Simulation summary

DFT-HSE06 gives a vacancy on the Hf sublattice complexed with Li at an interstitial site in monoclinic hafnium dioxide (space group No. 14) (remark: the atom fills the vacancy; v_Hf(-4) may not be converged) a binding energy (positive if they attract) (Fermi level at mid-gap) of 3.91 eV.